Computed values

When neutral Al_i in AuCu3-type PuAl3 (32-atom cell, Pu-rich growth conditions) is calculated with PET-OMat-S (machine-learned potential), the defect formation energy is 0.03 eV. We ran r2SCAN on neutral V_S (site 2 of 2) in La5AgS8 (space group #82) (28-atom simulation cell, with respect to the elemental phases) and found that its defect formation energy is 3.56 eV. We ran SevenNet-l3i5 (machine-learned potential) on neutral V_La in LaPt4Zn (space group #216) (24-atom simulation cell, with respect to the elemental phases) and found that its defect formation energy is 2.90 eV. When a neutral Ga vacancy (site 3 of 6) in Ga6AlP6As (space group R3m) (42-atom cell, from the pure elements) is calculated with vdW-DF2 (remark: doubtful: it includes the strain energy of another functional's geometry), the defect formation energy is 2.85 eV. We ran r2SCAN+D3(BJ) on neutral V_O (4-fold site) in BiRu3O6 (space group #146) (30-atom simulation cell, with respect to the elemental phases) and found that its defect formation energy is 2.67 eV. When neutral V_Sc (next to 6 Ga, 2 In and 6 Sc) in Sc6InGa5 (space group #71) (24-atom simulation cell, with respect to the elemental phases) is calculated with r2SCAN, the defect formation energy is 1.03 eV. When neutral v_Sb in SbVO4 (space group #109) (24-atom simulation cell, with respect to the elemental phases) is calculated with PBEsol, the defect formation energy is 2.14 eV. We ran MACE-MPA-0 (machine-learned potential) on neutral O_i in SrRu2SiP (space group #107) (25-atom simulation cell, with respect to the elemental phases) and found that its defect formation energy is -3.58 eV. When a neutral Cu vacancy (next to 5 Al, 6 Cu and 1 Ga) in Cu7GaAl4 (space group P-1) (24-atom cell, from the pure elements) is calculated with LDA (remark: doubtful: it includes the strain energy of another functional's geometry), the defect formation energy is 0.97 eV. We ran MACE-MPA-0 (machine-learned potential) on neutral v_Ni in TiV2NiSi2 (space group #166) (24-atom simulation cell, with respect to the elemental phases) and found that its defect formation energy is 0.58 eV. When a neutral Se vacancy (next to 1 Ag and 3 Cd) in AgCd2GaSe4 (space group Cm) (32-atom cell, from the pure elements) is calculated with HSE06 (remark: doubtful: it includes the strain energy of another functional's geometry), the defect formation energy is 2.13 eV. We ran r2SCAN on a neutral Ca interstitial in Ba3CaRu2O9 (space group P63/mmc) (30-atom cell, from the pure elements) (remark: not the ground state) and found that its defect formation energy is -0.46 eV.